DFT results

[r2SCAN+rVV10] bare Ru(0001), reaction [C6H5N]H* + Ti(NMe2)4 → [C6H5N]Ti(NMe2)3* + HNMe2 (Ti(NMe2)4 = tetrakis(dimethylamido)titanium) at a full inhibitor layer of aniline (bound by aniline → C6H6N* + ½ H2; 1.9 per nm²), 1.57 nm² cell: shorter of the two H-N distances involved in the reaction at the transition state = 1.16 Å, transition-state H-N distance of the reacting pairs, longer of the two = 1.47 Å, shorter of the two Ti-N distances involved in the reaction at the transition state = 2.09 Å, transition-state Ti-N distance of the reacting pairs, longer of the two = 3.57 Å
[rev-vdW-DF2] pristine Cu(100), ordered monolayer of the amine C8H19N (R-NH2 → RNH2*, R = octyl), 5.26 molecules per nm², 2 per cell (remark: this kind of calculation missed its lab check; such tilts were far too large): tail tilt ⟨θ⟩ from the surface normal = 21 °
[HSE06 on r2SCAN geometries] As-site-doped InAs (F-43m) with 5.6×10²⁰ Se atoms per cm³ (3.12% of that sublattice), periodic array of neutral dopants, at the undoped r2SCAN+rVV10 lattice, no spin-orbit coupling (remark: this method missed its lab check): rigid-band blue shift of the absorption edge of the undoped host at the same electron density = 1.467 eV, m*_opt (undoped host, rigid bands, same electron concentration) = 0.230 m_e, unscreened plasma frequency ħω_p (rigid-band model of the undoped host, same electron density) = 1.83 eV
[RPBE] Al2O3 (R-3c), corundum-type structure, in shear on (11-20) along [1-100], other stresses relaxed: true shear stress at a shear strain of 1.4% = 1.96 GPa, true shear stress at a shear strain of 3.5% = 4.86 GPa, true shear stress at a shear strain of 7% = 9.37 GPa, true shear stress at a shear strain of 10.5% = 13.1 GPa, true shear stress at a shear strain of 12.2% = 14.4 GPa, true shear stress at a shear strain of 14% = 15.4 GPa
[ωB97M-V/SMD//B3LYP-D4] second intermediate in the aqueous cleavage of the Si-O bond of Si(OH)F2-OSiH3 (a cluster model of SiO2) by two HF, 3 further explicit waters, etchant at 1 mol/L, its parts already together, associative path; at this point: adduct: Wiberg bond index (WBI) for the Si-O bond to the departing group = 0.41, IAO charge on the central Si atom = 2.03 e, net atomic charge of the leaving O from IAO population analysis = -0.85 e
[scalar-relativistic LDA] an isolated pair of neutral Mg and Sn atoms, lowest electronic state found, relative to the separate atoms (remark: not checked against measurements): interaction energy at a separation of 0.5 Å = 1137.2 eV, interaction energy at a separation of 0.6 Å = 653.7 eV, interaction energy at a separation of 0.7 Å = 404.3 eV, interaction energy at a separation of 0.8 Å = 259.0 eV, interaction energy at a separation of 0.9 Å = 162.3 eV, interaction energy at a separation of 1 Å = 102.4 eV
[r2SCAN+rVV10] short-circuited RuO₂(100)/AlN(0001)/RuO₂(100) capacitor with a wurtzite film and O-terminated electrodes, 8 cation planes thick, rutile RuO2 strained to fit the film, single domain, planes counted from the interface that the polarization points away from (remark: not checked against measurements; an electrode reconstructed; an interface reacted): N(EF) in cation plane 7 = 0.00087 per eV per cation, N(EF) in cation plane 8 = 0.0053 per eV per cation
[RPBE at r2SCAN's lattice] m-HfO₂, Si(Hf)–Nᵢ, charge +1, C1 symmetry, local vibrational mode: the highest of 4 (remark: its lab check passed, but had no case like this): harmonic vibrational frequency = 987 cm⁻¹
[ωB97M-V//ωB97X-D3(BJ)] gaseous ZnCpMe, name: (cyclopentadienyl)(methyl)zinc: contribution of carbon 2p atomic orbitals to the molecular orbital that loses an electron on vertical ionization = 95 %, root-mean-square radius of the orbital emptied on vertical ionisation = 1.7 Å
[transition-state theory on optB88-vdW//r2SCAN+rVV10] model native oxide of Cu: Cu₂O(100), bridging OH coverage 5.6 per nm², tricarbonyl(trimethylenemethane)ruthenium adsorbed on a full inhibitor layer of butanethiol (bound by BuSH + OH* → C4H9S* + H2O; 5.6 per nm²), less one molecule per cell,, 1.43 nm² cell (remark: not checked against measurements; with estimated vibrations): log10[k_des,mol (s⁻¹)] at 150 °C = 10.0, log10[k_des,mol (s⁻¹)] at 250 °C = 11.5, log10[k_des,mol (s⁻¹)] at 350 °C = 12.4
[r2SCAN+rVV10] bare Mo(110), reaction [C6H17N2Si]* + Hf(NMe2)4 → NMe2* + [C6H17N2Si]Hf(NMe2)3* (Hf(NMe2)4 = tetrakis(dimethylamido)hafnium) at a full inhibitor layer of bis(dimethylamino)dimethylsilane (bound by SiMe2(NMe2)2 → SiC6H17N2* + ½ H2; 2.0 per nm²), 1.54 nm² cell (remark: not checked against measurements; from a constrained structure, not a true saddle): energy of the transition state with respect to the separated reactants = 2.50 eV, Ea from the adsorbed state = 3.18 eV
[rev-vdW-DF2//r2SCAN+rVV10] monoclinic ZrO₂(1̄11), hydroxylated (4.5 bridging OH per nm²), inhibitor layer of acetic acid (bound by AcOH + OH* → C2H3O2* + H2O), 1.33 nm² cell (remark: r2SCAN+rVV10 missed its lab check on layers' densities and losses): differential adsorption reaction energy per molecule, 0 → 0.8 molecules/nm² (negative = exothermic) = -1.00 eV, differential adsorption reaction energy per molecule, 0.8 → 1.5 molecules/nm² (negative = exothermic) = -1.02 eV, differential adsorption reaction energy per molecule, 1.5 → 2.3 molecules/nm² (negative = exothermic) = -1.03 eV, differential adsorption reaction energy per molecule, 2.3 → 3 molecules/nm² (negative = exothermic) = -0.41 eV, differential adsorption reaction energy per molecule, 3 → 3.8 molecules/nm² (negative = exothermic) = -0.69 eV, differential adsorption reaction energy per molecule, 3.8 → 4.5 molecules/nm² (negative = exothermic) = -0.17 eV
[DFT-r2SCAN] LiTaO3 (R3c), LiNbO3-type structure, in shear on (11-20) along [1-100], other stresses relaxed: normal strain εn across the shear plane at γ = 1.4% = 0.0 %, normal strain εn across the shear plane at γ = 3.5% = 0.1 %, normal strain εn across the shear plane at γ = 7% = 0.4 %, normal strain εn across the shear plane at γ = 10.5% = 0.8 %, normal strain εn across the shear plane at γ = 14% = 1.5 %
[DFT-r2SCAN] amorphous mixed oxide of indium, gallium and zinc in the atomic proportions 2:1:2, O atom (neighbours Ga at 1.81 Å (which has 5 O), Ga at 1.83 Å (3 O), Zn at 2.04 Å (5 O); 2.73 Å from the defect) at an O vacancy (charge +1; the missing O was bonded to 1 In and 2 Ga; nearest metals Ga at 1.6 Å, Ga at 2.0 Å, In at 2.5 Å, Zn at 3.4 Å and Zn at 3.5 Å) (remark: not checked against measurements; a learned potential made the glass; the structure isn't a minimum in HSE06; it may ionize in a larger cell; this form is never the stable one in HSE06): isotropic ¹⁷O hyperfine constant a_iso = -49.5 MHz, smallest-magnitude ¹⁷O A-tensor principal component = -39.2 MHz, ¹⁷O hyperfine coupling Ayy (intermediate-magnitude principal value) = -39.6 MHz, ¹⁷O hyperfine tensor eigenvalue of greatest magnitude = -69.8 MHz
[DFT-r2SCAN] La2Te5 (Cmcm), r2SCAN structure, axes a < c < b (remark: without dispersion, so weakly bound layers or chains may lie too far apart): Fermi velocity averaged over the Fermi surface = 14.4 ×10⁵ m/s
[r2SCAN+rVV10] Mo(CO)₆ on H-terminated Si(111), all top-layer Si dangling bonds capped by H, coverage 0.87 per nm², intact: E_def(surface) = 0.00 eV, E(adsorbate in adsorbed geometry) − E(relaxed free adsorbate) = 0.00 eV, adsorbate-surface interaction energy E_int at the adsorbed geometry = -0.28 eV, dispersion component of the adsorption energy from the nonlocal correlation functional = -0.26 eV
[scalar-relativistic PBE0] two-atom system of uncharged N and Ti in free space, lowest electronic state found, relative to the separate atoms (remark: not checked against measurements): interaction energy at a separation of 0.35 Å = 962.5 eV, interaction energy at a separation of 0.4 Å = 697.4 eV, interaction energy at a separation of 0.45 Å = 518.5 eV, interaction energy at a separation of 0.5 Å = 386.6 eV, interaction energy at a separation of 0.6 Å = 210.6 eV, interaction energy at a separation of 0.7 Å = 114.1 eV
[ωB97M-V//ωB97X-D3(BJ)] the gas-phase ion-pair formation e⁻ + MnCl(CO) → MnCl⁻ + CO⁺ + e⁻ (remark: not checked against measurements): 0 K thermochemical threshold energy = 13.27 eV
[RPBE//r2SCAN+rVV10] unpassivated, adsorbate-free Si(001) surface, 2×1, reaction SiCl2(g) → SiCl2* (addition to dangling bonds; the Si atom bridges the two sites) at the two atoms of one dimer (bare Ge and bare Ge), 2.36 nm² cell (remark: not checked against measurements): energy change on going from the separated reactants to the product = -1.19 eV
[rev-vdW-DF2] NH₂ adsorbed on Al/Sc-terminated Al₃Sc(111), 1.16 nm² cell: φ (coverage 6.9 nm⁻²) = 2.71 eV, mean atoms-in-molecules (Bader) net charge per adsorbate at 6.9 per square nanometre = -0.83 e, φ (coverage 8.6 nm⁻²) = 2.51 eV, mean atoms-in-molecules (Bader) net charge per adsorbate at 8.6 per square nanometre = -0.83 e, φ (coverage 10.3 nm⁻²) = 2.36 eV, mean atoms-in-molecules (Bader) net charge per adsorbate at 10.3 per square nanometre = -0.83 e
[DFT (LDA)] Y-doped monoclinic ZrO₂ (P21/c) with Y on 6.25% of cation sites and charge-compensating vacancies on 1.56% of O sites, clamped to the polar phase's (001) plane at -1% biaxial strain, in its own lowest orientation, one quasi-random Zr30Y2O63 cell (remark: not checked against measurements): energy relative to the polar orthorhombic Pca2_1 film = -15.8 meV per formula unit
[CCSD(T)//ωB97X-D3(BJ)] the gas-phase dissociative ionization e⁻ + GeHMe2 → GeMe2 + H⁺ + 2 e⁻ (remark: not checked against measurements; a structure keeps a stray imaginary mode): 0 K thermochemical threshold energy = 15.90 eV
[r2SCAN+rVV10//rev-vdW-DF2] HCl adsorbed on the Co/Si-terminated CoSi(100) surface (remark: the same calculation in rev-vdW-DF2 missed its lab check on binding energies; the slab's lower magnetic state isn't used): harmonic Gibbs free energy of adsorption at 10 Pa and 200 °C = 0.45 eV, harmonic Gibbs free energy of adsorption at 10 Pa and 300 °C = 0.65 eV, harmonic Gibbs free energy of adsorption at 10 Pa and 400 °C = 0.85 eV
[r2SCAN+rVV10] methyl-functionalized amorphous SiO₂ (model of SiOCH) with 2.8 Si-CH₃/nm² and 1.4 OH/nm², B2H6 adsorbed, 1.45 nm² cell (remark: one patch of a glass that a learned potential made; the slab may have a lower form): difference in cell dipole moment, after minus before adsorption (positive if its positive end points outward) = -0.07 e Å, zero-point energy correction to the adsorption energy = 0.03 eV, ΔS_ads^harm at 250 °C, 1 bar = -121 J/(mol K)